DFT results

HfZrO4 (space group P21), (100) surface, 5.0 Å film; HSE06@PBE; electron affinity (EA) 3.3 eV
orthorhombic GeMg6SiSn (space group #44); PET-OMAD-S (machine-learned potential); transverse sound velocity v_t of the polycrystalline aggregate 3.264 km s⁻¹; Debye temperature from elastic constants 380.5 K